1. ordered Cd0.25Zn0.75Se in P-43m, biaxially strained by -0.8% in the (001) plane: Stillinger-Weber (force field) strain energy per atom 0.970 meV atom⁻¹, direction-averaged in-plane stress σip (positive for tension) -0.818 GPa
2. ordered Hf0.5Zr0.5Ta0.5Nb0.5O4 in Cmm2, [100] axis strained by +3%, remaining dimensions unchanged: PET-OMat-S (machine-learned potential) strain energy per atom 12.58 meV atom⁻¹, uniaxial stress (tension positive) 10.01 GPa